crystal	space group	system	functional	remark	formation energy per atom [eV/atom]
orthorhombic LaSeO	Cmce, No. 64	-	AM05	doubtful: it includes the strain energy of another functional's geometry	-2.55
triclinic Ag3AuSb4Te4	P-1, No. 2	P-1 order with 50% unlike pairs	DFT-HSE06	doubtful: it includes the strain energy of another functional's geometry	-0.03
monoclinic As2STe2	P2/m, No. 10	-	BEEF-vdW	-	0.02
orthorhombic Ag9Zn	Pmmm, No. 47	-	DFT-r2SCAN	-	0.00
rhombohedral NiAu	R-3m, No. 166	-	DFT-r2SCAN	-	0.20
Ag2IrI6	R-3	-	r2SCAN+D3(BJ)	-	-0.43
monoclinic ordered SnZn2S0.5Se2.5	Cm, No. 8	-	DFT-HSE06	-	-0.64
tetragonal NbW2Re4	I4mm, No. 107	-	WC	doubtful: it includes the strain energy of another functional's geometry	0.09
L10 CoNi	-	started as Cmmm	RPA@PBEsol	doubtful: it includes the strain energy of another functional's geometry	0.00
orthorhombic FeRuO4	Imm2, No. 44	-	DFT-r2SCAN	doubtful: the cell isn't fully relaxed	-1.30
trigonal ordered InP0.5As0.5	P-3m1, No. 164	-	DFT-PBEsol	-	0.02
cubic ScAgZn2	Fm-3m, No. 225	-	DFT-r2SCAN	-	-0.29
trigonal ordered In0.5Ga0.5As0.25Sb0.75	P3m1, No. 156	-	DFT-r2SCAN	-	-0.20
TaNb3C4	Pm-3m	-	DFT (LDA)	-	-0.65
hexagonal UIrAl	P-62m, No. 189	-	DFT-r2SCAN	doubtful: it includes the strain energy of another functional's geometry	-0.82
monoclinic Fe5Pt2	C2/m, No. 12	-	MACE-MPA-0 (machine-learned potential)	-	-0.07